Calculated properties

compound  symmetry  case  theory  remark  result
GaAs  F-43m  Si_As at the As core of the vacancy-type Frank partial dislocation, b = 1/3⟨111⟩, line direction ⟨110⟩, stacking fault on (111), lowest-energy core structure found, one defect per 16.0 Å of dislocation line  r²SCAN  not checked against measurements; includes the potential of a charged line, which depends on the cell  ε(+1/0) − E_VBM,bulk at the core 0.22 eV; ε(0/-1) − E_VBM,bulk at the core 0.28 eV
beta-Ga2O3  C2/m  interstitial C, charge 0, at a 3-fold site of O, C1 symmetry, local vibrational mode: the highest of 2, mainly a stretch of O-C  r²SCAN  its lab check passed, but had no case like this  harmonic wavenumber ν̃ 1543 cm^-1; harmonic vibrational wavenumber after ¹²C → ¹³C isotopic substitution of the defect's C 1509 cm^-1; ω_harm (¹⁶O→¹⁸O, one O at 1.25 Å from defect C) 1505 cm^-1
amorphous indium-zinc oxide (2:1 In:Zn)  -  O vacancy (charge +1)  LAK on r2SCAN geometries  not checked against measurements; a learned potential made the glass; such forms are almost never the stable ones; most sites may ionize in a larger cell; some sites aren't minima in HSE06  second-moment width √M2 of the whole EPR spectrum from In, Ga and H hyperfine couplings (mean value for 11 sites) 366.7 mT; standard deviation σ of the entire electron paramagnetic resonance spectrum due to indium, gallium and hydrogen hyperfine splittings, smallest of 11 sites 219.9 mT; SD of the complete ESR hyperfine pattern from In, Ga and H (maximum of 11 sites) 452.7 mT; 1σ spread over 11 sites in the rms width of the full EPR spectrum due to In, Ga and H hyperfine splittings 87.1 mT
clean α-Al2O3(0001) surface  -  ordered monolayer of the alcohol C10H5F17O (R-OH → RO* + H*, R = 1H,1H,2H,2H-perfluorodecyl, H* on a surface anion), areal density 3.41 nm⁻², 2-molecule supercell  BEEF-vdW on rev-vdW-DF2 geometries  this kind of calculation missed its lab check; such changes were mostly too negative  work function change upon coating (vacuum level shift, no band bending) 1.11 eV
low quartz (SiO2)  -  (C_Si + N_O) complex, charge 0, spin 1/2, about C1 symmetry, nucleus: Si with 4 O at 1.61 to 1.64 Å, 3.62 Å from the atom with the most spin  DD-PBE0 on HSE06 geometries  -  spin-up minus spin-down electron count in the atom's Voronoi cell 0.002 electrons
aqueous conversion of [Sb(C2O4)(OH)(H2O)] (distorted seesaw, singlet, ligand bound by 2 carboxyl O) to [Sb(C2O4)(OH)] (trigonal pyramidal, singlet, ligand bound by 2 carboxyl O)  -  balanced by liquid water; ligand, in any protonation state: oxalate  r2SCAN-D4/SMD//B3LYP-D4 with no outer waters  not checked against measurements  ΔG° at 25 °C 13.1 kJ/mol
Ni2Al3  P-3m1  fluorine displaced off-center from the aluminum lattice site, aluminum site, Wyckoff 1a  PBEsol  not checked against measurements  defect formation energy relative to the lowest-energy F site at the Ni-rich limit where a native defect becomes spontaneous 2.63 eV; defect formation energy relative to the lowest-energy F site at the Al-rich limit where a native defect becomes spontaneous 4.16 eV; ΔEf relative to the most stable F site (midpoint chemical potentials) 3.39 eV
zinc blende InAs  F-43m  F_As center, charge state 0, optimized geometry with off-center F, similar to an interstitial-vacancy complex  r²SCAN  the host's gap nearly or wholly closes in this functional; rough, as a distortion around the defect is nearly unstable  k_stretch(F–In) for the 2 nearest In neighbouring F or its starting site 3.5 eV/Å²; F–In bond-stretching force constant (3rd to 4th closest In atoms among the neighbours of F and of its original site) -0.2 eV/Å²
adsorbate-free Ru (0001) facet  -  surface Ru atom (bonded to H and 9 Ru, and to C of the adsorbate; level with the adsorbate-free surface's top heavy atom) beside the adsorbed product of the step AlMe3 → AlMe2* + Me*, surface coverage 0.99 nm⁻²  r2SCAN ΔSCF on r2SCAN+rVV10 geometries  its lab check passed, but had no case like this; the product may have lower forms  Ru 3d5/2 BE (vs. EF, one-point calibration to experiment) 279.81 eV; Ru 3d5/2 core-level shift with respect to the substrate line -0.19 eV; initial-state component of the Ru 3d5/2 binding energy shift with respect to the substrate line -0.16 eV; final-state term of ΔEB(Ru 3d5/2) relative to the substrate peak -0.03 eV
β-Si3N4  P63/m  B on Si's site, net spin 1 μB at charge 0 and 0 μB at charge -1  DD-r2SCAN  such values missed their lab check  reorganization energy in charge state 0, from the optimized geometry of charge state -1 0.90 eV; Huang–Rhys factor in charge state 0, starting from the geometry of charge state -1 13; effective phonon energy at charge 0, 0/-1 configuration coordinate 58 meV; reorganization energy in charge state -1, from the optimized geometry of charge state 0 1.12 eV; Huang–Rhys factor in charge state -1, starting from the geometry of charge state 0 14; effective phonon energy at charge -1, 0/-1 configuration coordinate 72 meV
gas-phase ion-pair formation e⁻ + SiF3(Me-amd) → SiF3⁻ + Me-amd⁺ (rearranged) + e⁻  -  Me-amd: N,N'-dimethylacetamidinato  r2SCAN-D4//ωB97X-D3(BJ)  not checked against measurements  thermodynamic threshold (T = 0 K) 10.51 eV
Si-H bond breaking by aqueous OH⁻ etchant on silicon (SiH(SiH3)2-H cluster model)  -  1 further explicit water, etchant at 1 mol/L, associative path  ωB97M-V/C-PCM//B3LYP-D4  this method missed its lab check; with so few waters the separated reactants lie too high, so the etchant seems too reactive  Gibbs free energy barrier at 25 °C (largest rise from the reactants or any preceding minimum) 38.5 kJ/mol; log10 of the Eyring rate constant per bond (s⁻¹) at 25 °C and 1 M etchant 6.0